DFT (r2SCAN) predicts that Heusler Ru2TiAl has an electronic density of states at the Fermi level N(E_F) of 0.88 per eV per atom.
DFT (r2SCAN) gives ordered Mg1.5Zn0.5Pt (Pnma, #62) an electronic density of states at the Fermi level N(E_F) of 0.30 per eV per atom.
DFT (r2SCAN) gives Ba6IrAg2Au (P2_1/c, #14) an electronic density of states at the Fermi level N(E_F) of 0.58 per eV per atom.
DFT (r2SCAN) predicts that Sc2MgC (R-3m) has an electronic density of states at the Fermi level N(E_F) of 0.36 per eV per atom.
DFT (r2SCAN) gives Sc3MgZn8 (P3m1) an electronic density of states at the Fermi level N(E_F) of 0.51 per eV per atom.
DFT (r2SCAN) gives La2Ag2Zn3 (C2/m, #12) an electronic density of states at the Fermi level N(E_F) of 0.58 per eV per atom.
r2SCAN+rVV10 gives Sr3Mg2Sb4 (C2/m, #12) an electronic density of states at the Fermi level N(E_F) of 0.11 per eV per atom.
DFT (r2SCAN) predicts that BaRhCuSb2 (P4/nmm, #129) has an electronic density of states at the Fermi level N(E_F) of 0.45 per eV per atom.
DFT (r2SCAN) gives EuRh2 (Fd-3m, #227) an electronic density of states at the Fermi level N(E_F) of 1.68 per eV per atom.
DFT (r2SCAN) predicts that Mg4Cu3 (P6/mmm) has an electronic density of states at the Fermi level N(E_F) of 0.34 per eV per atom.
DFT (r2SCAN) gives Cs2YMg3F12 (R-3m, #166) an electronic density of states at the Fermi level N(E_F) of 0.51 per eV per atom.
DFT (r2SCAN) gives BaYPd2 (P4/mmm, #123) an electronic density of states at the Fermi level N(E_F) of 0.45 per eV per atom.
DFT (r2SCAN) predicts that Zr3CSbN (P-3m1, #164) has an electronic density of states at the Fermi level N(E_F) of 0.52 per eV per atom.
r2SCAN+rVV10 predicts that Y6Si2AsTe3 (C2/m, #12) has an electronic density of states at the Fermi level N(E_F) of 0.20 per eV per atom.
DFT (r2SCAN) predicts that IrIn2Sn (Cmcm, #63) has an electronic density of states at the Fermi level N(E_F) of 0.33 per eV per atom.
DFT (r2SCAN) predicts that TiRhIr6 (Fm-3m, #225) has an electronic density of states at the Fermi level N(E_F) of 0.67 per eV per atom.
DFT (r2SCAN) gives La12ScSn3 (P4/mmm) an electronic density of states at the Fermi level N(E_F) of 1.21 per eV per atom.
DFT (r2SCAN) predicts that ZrZn2Al5 (I4/mmm, #139) has an electronic density of states at the Fermi level N(E_F) of 0.41 per eV per atom.
DFT (r2SCAN) predicts that LaY2Ru (Pnma, #62) has an electronic density of states at the Fermi level N(E_F) of 0.92 per eV per atom.
DFT (r2SCAN) gives La3Au9Sn2 (Immm, #71) an electronic density of states at the Fermi level N(E_F) of 0.46 per eV per atom.
r2SCAN+rVV10 gives La8SiBi5 (I-4, #82) an electronic density of states at the Fermi level N(E_F) of 0.81 per eV per atom.
r2SCAN+U predicts that Ni2MnIrO8 (Cmmm, #65) has an electronic density of states at the Fermi level N(E_F) of 0.33 per eV per atom.
DFT (r2SCAN) predicts that GdAuZn2 (Cmcm, #63) has an electronic density of states at the Fermi level N(E_F) of 0.64 per eV per atom.
DFT (r2SCAN) predicts that Zn7Ga (I4/mmm) has an electronic density of states at the Fermi level N(E_F) of 0.28 per eV per atom.